Calculated properties

Calculations on TiSiO4 (Cmmm) with PET-OMat-S (machine-learned potential) yield a G_Hill of 143.3 GPa and a Young's modulus (Voigt–Reuss–Hill average) of 358.5 GPa. Calculations on Hf3MoSi4 (Pm) with MACE-MPA-0 (machine-learned potential) yield a G_Hill of 87.96 GPa and a Young's modulus (Voigt–Reuss–Hill average) of 223.3 GPa. Calculations on PbSi2N4 (I-42d) with PET-OMat-S (machine-learned potential) yield a G_Hill of 80.45 GPa, a Young's modulus (Voigt–Reuss–Hill average) of 209.0 GPa, an elastic tensor component C11 of 277.5 GPa, an elastic tensor component C12 of 120.9 GPa, an elastic tensor component C13 of 147.9 GPa and an elastic tensor component C33 of 191.3 GPa. With PET-OMat-S (machine-learned potential), we obtain for Ni2Pd (P-3m1) a G_Hill of 76.79 GPa, a Young's modulus (Voigt–Reuss–Hill average) of 202.6 GPa, an elastic tensor component C11 of 303.2 GPa, an elastic tensor component C12 of 139.2 GPa, an elastic tensor component C13 of 115.9 GPa and an elastic tensor component C33 of 332.9 GPa.